r²SCAN predicts that Sc4PtIn3 in P4/mmm has a B<sub>0</sub> of 80 GPa. r²SCAN predicts that S<sub>4</sub>VZr<sub>2</sub> in C2/m has a B<sub>0</sub> of 84 GPa. r²SCAN gives NiPt<sub>4</sub>Ta in Cmmm a B<sub>0</sub> of 257 GPa. r2SCAN+rVV10 predicts that H<sub>6</sub>IrNa<sub>2</sub>O<sub>6</sub> in P-1 has a B<sub>0</sub> of 37 GPa. r²SCAN predicts that Ge<sub>2</sub>IrRhSr in I-4m2 has a B<sub>0</sub> of 97 GPa. r²SCAN predicts that C<sub>3</sub>CrMoY<sub>2</sub> in Cm has a B<sub>0</sub> of 151 GPa. r²SCAN gives CrCuS<sub>4</sub>Ti in Imma a B<sub>0</sub> of 97 GPa. r2SCAN+rVV10 predicts that Cl<sub>5</sub>NaSn<sub>2</sub> in Pnnm has a B<sub>0</sub> of 18 GPa.